monoclinic hafnia [P2<sub>1</sub>/c, No. 14], Ti<sub>i</sub> defect, net spin 1 μB at charge +3 and 0 μB at charge +2
functional: HISS
remark: the spin is unsure; a lower electronic state was found; such values missed their lab check
PL FWHM (0 K, electron capture, initial charge +3): 0.51 eV

4H-SiC [P63mc], Ag on Si's site, on the hexagonal site of Si, net spin 1 μB at charge -2 and 0 μB at charge -3, in a metastable form at charge -3
functional: r2SCAN
remark: such values missed their lab check
0 K emission peak width (FWHM) for capture of a VBM hole by the -3 charge state: 0.31 eV

beta-silicon nitride, Au<sub>Si</sub> defect, net spin 1 μB at charge -2 and 0 μB at charge -3
functional: HISS
remark: such values missed their lab check
PL FWHM (0 K, electron capture, initial charge -2): 0.41 eV
0 K emission peak width (FWHM) for capture of a VBM hole by the -3 charge state: 0.44 eV

wurtzite GaN [P63mc], Ga on N's site, net spin 2 μB at charge +2 and 3 μB at charge +1
functional: HISS
remark: such values missed their lab check
PL FWHM (0 K, electron capture, initial charge +2): 0.43 eV
0 K emission peak width (FWHM) for capture of a VBM hole by the +1 charge state: 0.38 eV

diamond cubic Si [Fd-3m], N on Si's site, net spin 1 μB at charge 0 and 0 μB at charge -1
functional: HSE06
remark: such values missed their lab check
0 K emission peak width (FWHM) for capture of a VBM hole by the -1 charge state: 0.20 eV

zinc blende SiGe, Co<sub>Si</sub> defect, an ordered alloy, net spin 1 μB at charge 0 and 2 μB at charge -1
functional: HISS
remark: may be a broken-symmetry spin state; such values missed their lab check
0 K emission peak width (FWHM) for capture of a VBM hole by the -1 charge state: 0.08 eV

α-quartz SiO2 [P3221], interstitial F next to interstitial H, net spin 1 μB at charge -1 and 0 μB at charge -2
functional: r2SCAN
remark: one charge is never the lowest (negative U); the pair isn't bound at some charges; such values missed their lab check
0 K emission peak width (FWHM) for capture of a VBM hole by the -2 charge state: 0.65 eV